DFT results

polar Pca2₁ ZrO2 containing Y on 6.25% of cation sites together with compensating O-site vacancies on 1.56% of O sites ((001) epitaxial film, biaxial strain of -1%, alloy modelled by one Zr30Y2O63 SQS, spatially uniform switching via a tetragonal structure) was studied in r²SCAN+rVV10 (remark: not checked against measurements), where its energy barrier for polarization reversal equals 31.8 meV per formula unit, its energy difference between the reversed and initial states at fixed dopant positions equals 15.4 meV per formula unit and its P_s along c (ΔP/2) equals 50.8 μC/cm². A Ga atom (neighbours O at 1.79, 1.83, 1.92, 1.99 and 2.12 Å; nearest metal Ga at 2.88 Å; 2.44 Å from the defect) at interstitial H (charge +1; as a hydroxyl; nearest metals Ga at 2.4 Å, In at 2.6 Å, Ga at 2.9 Å, In at 3.0 Å and In at 3.2 Å) in amorphous InGaO_x (In/Ga = 1/1) was studied in LAK on r²SCAN geometries (remark: such values missed their lab check; a learned potential made the glass), where its gallium-71 quadrupolar coupling C_Q equals -30.0 MHz and its quadrupole asymmetry parameter η equals 0.18. the ligand redistribution RuF5(g) + AlH(CH3)2(g) → RuHF4(g) + Al(CH3)2F(g) was studied in collision theory for hard spheres 5 Å across (remark: not checked against measurements; no saddle was found, and the real rate may be far lower; the pair may be trapped as a complex), where its base-10 logarithm of an upper limit to the limiting high-pressure rate constant k_∞ in cm³ molecule⁻¹ s⁻¹ at 100 °C equals -9.5, its base-10 logarithm of an upper limit to the limiting high-pressure rate constant k_∞ in cm³ molecule⁻¹ s⁻¹ at 200 °C equals -9.4, its base-10 logarithm of an upper limit to the limiting high-pressure rate constant k_∞ in cm³ molecule⁻¹ s⁻¹ at 300 °C equals -9.4 and its base-10 logarithm of an upper limit to the limiting high-pressure rate constant k_∞ in cm³ molecule⁻¹ s⁻¹ at 400 °C equals -9.4. SiHCl3 on clean Si0.5Ge0.5(100), p(2×2) reconstruction with asymmetric (buckled) dimers (coverage 0.82 per nm², reacted: split into SiHCl2 (on Ge) and Cl (on Si), 1 Si-Cl bond opened) was studied in rev-vdW-DF2//r²SCAN+rVV10 (remark: the same calculation in r2SCAN+rVV10 missed its lab check; one random arrangement of the alloy; other products may be lower), where its energy change on reactive adsorption of the gas-phase molecule (negative if exothermic) equals -1.85 eV.